Simulation summary

PBEsol+D3 gives Ga₂GeS (110) [I4̄2d] (15.8 Å film) an electron affinity of 3.88 eV.